Computed values

| Compound | Symmetry | Theory | Calculated band-gap energy [eV] |
|---|---|---|---|
| Cd1 Pb4 Te5 | I4/m | HSE | 0.46 |